First-principles data

With DFT-PBEsol, we obtain for a nanosheet of ZrSe2 an a-axis lattice constant of 3.738 Å, an average nearest-neighbor distance of 2.674 Å, a height difference Δz between the highest and lowest atoms of 3.158 Å and an average distance from Zr to its 6 nearest neighbors of 2.674 Å.
With DFT (LDA), we obtain for Hf4TiSnS12 (space group P-1) (remark: doubtful: it includes the strain energy of another functional's geometry) a formation energy from the elements of -1.41 eV atom⁻¹.
Calculations on trigonal Si6SnGe5 (space group P31m, no. 157) with DFT-PBE (remark: doubtful: it includes the strain energy of another functional's geometry) yield an enthalpy of mixing ΔH_mix from the P63mc end members SiSn and SiGe of 10.73 meV per atom.
Calculations on the CuPt-ordered Ga0.5Al0.5As(11-20) surface (space group R3m, no. 160) (18.0 Å slab) with DFT-PBEsol yield an electron affinity (EA) of 4.31 eV.